DFT results

Compound & Space group & Functional & Result \\
\hline
NiGeTe & Pmn2$_{1}$, orthorhombic & HSE & calculated band-gap energy (incl. SOC) 0.00 eV \\
InAuTiZr & P4mm, tetragonal & r²SCAN & electric field gradient (EFG) V$_{zz}$ at zirconium nuclei 2.96 ×10²¹ V/m²; (V$_{xx}$ − V$_{yy}$)/V$_{zz}$ at the Zr site 0.00; Zr quadrupolar coupling constant C$_{Q}$ (absolute value) 12.6 MHz; highest zero-field quadrupole resonance frequency of the Zr nuclei 3.78 MHz; electric field gradient (EFG) V$_{zz}$ at titanium nuclei 1.92 ×10²¹ V/m²; (V$_{xx}$ − V$_{yy}$)/V$_{zz}$ at the Ti site 0.00 \\